compound & space group & case & theory & remark & surface energy [J m-2] \\
\hline
α-cristobalite germanium oxide(100) surface & - & 7.5 Å film & PBEsol & - & 0.41 \\
monoclinic nickel diphosphide(001) surface & C2/c & 9.7 Å film & PBEsol & - & 1.81 \\
magnesium telluride (MgTe) & Fm$\bar{3}$m & (001) face, 14.9 Å film & r2SCAN & - & 0.29 \\
YScInN3 & I4mm & (110) surface, 9.5 Å film & PBE & - & 0.82 \\
GeSiO4 & P21/c & (001) surface, 4.7 Å film & rigid-ion Morse (force field) & - & 1.69 \\
Cr2Te3 & R-3 & (11-20) surface, 10.2 Å film & PET-OMat-S (machine-learned potential) & - & 0.49 \\
CuPt-ordered Ga$_2$PAs(11$\bar{2}$0) surface & - & 9.7 Å film & PBE & doubtful: it includes the strain energy of another functional's geometry & 0.62 \\
dicobalt boride (Co$_2$B) & I4/mcm & (101) face, 8.1 Å film & revPBE & doubtful: it includes the strain energy of another functional's geometry & 2.49 \\
NaCl-type scandium monophosphide(001) surface & - & 10.5 Å film & PET-MAD-S 1.6 (machine-learned potential) & - & 0.86 \\
In3P2Sb & P3m1 & (11-20) surface, 6.5 Å film & PET-OMAD-S (machine-learned potential) & - & 0.55 \\
TaWC(11$\bar{2}$0) surface & P3m1 & 4.6 Å film & PBEsol & - & 3.74 \\
Sr4Bi2O & I4/mmm & (100) surface, 5.1 Å film & MACE-MPA-0+D3(BJ) (machine-learned potential) & - & 0.73 \\